| crystal | space group | theory | mean electron mass [m_e] |
|---|---|---|---|
| ZnAl4Sb4S | R3m | r²SCAN | 0.19 |